DFT results

[r2SCAN on HSE06 geometries] baddeleyite (ZrO2), N-Ti pair (N_O–Ti_Zr), charge 0, spin 1/2, on the O site with 3 Zr at a mean 2.09 Å, about C1 symmetry (remark: this charge is never the stable one): net spin on all the N atoms = 0.83 electrons, net spin on all the O atoms = 0.20 electrons, net spin on all the Ti atoms = -0.03 electrons, net spin on all the Zr atoms = -0.01 electrons